Calculated properties

Compound	Symmetry	Case	Method	Remark	Result
Sc<sub>4</sub>InAlN<sub>6</sub>	Pmm2	Sb-for-N substitution (Sb<sub>N</sub>) (site 1 of 6), 1 in 24	HSE	-	calculated widest gap near the Fermi level 1.513 eV; calculated gap between filled and empty levels 1.513 eV
Sc<sub>3</sub>MnS<sub>4</sub>	Pm-3m	-	GGA-PBEsol	-	Poisson's ratio (Hill average) 0.273; longitudinal speed of sound in a polycrystal 6.701 km/s; transverse speed of sound in a polycrystal 3.744 km/s; elastic Debye temperature 483.9 K
LiV<sub>3</sub>O<sub>8</sub>	P2<sub>1</sub>/m	-	HSE	-	calculated widest gap near the Fermi level 2.971 eV; calculated gap between filled and empty levels 2.971 eV
BaAgSi	P6<sub>3</sub>/mmc	(11-20) face, 6.6 Å film	HSE	-	work function 2.93 eV
Ba<sub>2</sub>Au<sub>6</sub>ZnGa	R-3m	Al-for-Ga substitution (Al<sub>Ga</sub>), 1 in 4	PET-MAD-S 1.6 (machine-learned potential)	-	substitution energy -0.40 eV
ScCuOS	R-3m	(11-20) face, 9.0 Å film	r²SCAN	-	ionization energy 4.96 eV
IrCuAl2	Fm-3m	-	AM05	-	density of states within about 0.4 eV of the Fermi level 0.374 states/eV per atom
CaNiAsN	P4/nmm	Sr substituting for Ca, 1 in 8	GGA-PBEsol	-	substitution energy 0.21 eV
Sc2Pd4ZnIn	R-3m	(10-10) surface, 6.5 Å film	HSE	doubtful: it includes the strain energy of another functional's geometry	surface energy 1.43 J/m2
Zr<sub>6</sub>Ni<sub>2</sub>Li<sub>3</sub>CuAl<sub>6</sub>	P-6	-	MACE-MPA-0 (machine-learned potential)	-	transverse speed of sound in a polycrystal 3.109 km/s; elastic Debye temperature 404.9 K
SrRh<sub>2</sub>	P6<sub>3</sub>/mmc	-	WC	-	density of states within about 0.4 eV of the Fermi level 1.062 states/eV per atom
CsAlSe<sub>2</sub>	C2/c	(100) face, 10.6 Å film	GGA-PBEsol	-	calculated band gap 2.31 eV
ScAu<sub>3</sub>	Pmmn	(100) face, 9.6 Å film	LDA	-	density of states within about 0.2 eV of the Fermi level 0.492 states/eV per atom
ZrTi2N3	I4/mmm	neutral Ti vacancy, 30-atom cell, from the pure elements	r²SCAN	-	formation energy 2.41 eV
MgV<sub>2</sub>Cl<sub>6</sub>	C2/m	-	SCAN+rVV10	not the ground state; doubtful: it includes the strain energy of another functional's geometry	formation energy -1.91 eV/atom
In3Ga5P8	Amm2	neutral P vacancy (site 2 of 5), 32-atom cell	HISS	doubtful: the moment doesn't fit the electron count, so bands are partly filled on this k-mesh	calculated widest gap near the Fermi level 0.956 eV; calculated gap between filled and empty levels 0.000 eV; net spin moment of the cell 0.751 μB; largest spin moment on one atom 0.088 μB
TaMoRhCo	Fmmm	-	r²SCAN	-	volume 14.2 Å³/atom
Tl<sub>2</sub>GeSe<sub>3</sub>	P-1	B-for-Ge substitution (B<sub>Ge</sub>), 1 in 6	r2SCAN+rVV10	doubtful: it includes the strain energy of another functional's geometry	substitution energy 1.19 eV
ScZrN<sub>2</sub>	R-3m	(11-20) face, 11.2 Å film	BEEF-vdW	-	calculated band gap 0.00 eV
Na<sub>2</sub>NbF<sub>6</sub>	P4<sub>2</sub>/mnm	vanadium-for-Nb substitution, 1 in 4	HISS	-	net spin moment of the cell 3.653 μB; largest spin moment on one atom 1.649 μB
LaTa<sub>2</sub>Ru<sub>3</sub>	P4/mmm	(110) face, 6.6 Å film	r2SCAN+SOC	doubtful: it includes the strain energy of another functional's geometry	surface energy 2.06 J/m2
Hg<sub>2</sub>Zn<sub>5</sub>S<sub>6</sub>Te	R3m	neutral Hg vacancy (V<sub>Hg</sub>) (site 1 of 2), 42-atom cell, from the pure elements	GGA-PBEsol	-	formation energy 1.67 eV
Au<sub>6</sub>CuInSn<sub>8</sub>	P-3m1	neutral interstitial Au (Au<sub>i</sub>), 48-atom cell, from the pure elements	optB88-vdW	doubtful: it includes the strain energy of another functional's geometry	formation energy -0.42 eV
ordered CuI<sub>0.25</sub>Cl<sub>0.75</sub>	P-43m	-	SevenNet-0 (machine-learned potential)	-	formation energy -0.39 eV/atom
Sc2HfP2	P4/mbm	(100) surface, 13.8 Å film	HSE	-	calculated band gap 0.00 eV
Y<sub>3</sub>Zr<sub>3</sub>TaN<sub>8</sub>	R-3m	Nb-for-Zr substitution (Nb<sub>Zr</sub>), 1 in 12	optB88-vdW	doubtful: it includes the strain energy of another functional's geometry	substitution energy 1.46 eV
InSb<sub>3</sub>Se<sub>6</sub>	P2<sub>1</sub>/m	(010) face, 6.1 Å film	N12	-	calculated smallest direct gap 0.278 eV
Mg6Ga5N	R-3c	-	GGA-PBEsol	-	elastic constant C33 83.08 GPa; elastic constant C44 31.38 GPa; Poisson's ratio (Hill average) 0.344
AuCu2In4	C2/m	(100) surface, 7.1 Å film	mBEEF	-	density of states within about 0.2 eV of the Fermi level 0.318 states/eV per atom
SbVO<sub>4</sub>	P2<sub>1</sub>/c	-	HISS	not the ground state; doubtful	calculated band gap 3.05 eV
La<sub>2</sub>FeZnO<sub>6</sub>	R-3	Sr-for-La substitution (Sr<sub>La</sub>), 1 in 8	HSE	-	net spin moment of the cell 15 μB; largest spin moment on one atom 3.481 μB
Ti<sub>2</sub>WRh	P4/mmm	(110) face, 6.6 Å film	HSE	-	density of states within about 0.2 eV of the Fermi level 0.929 states/eV per atom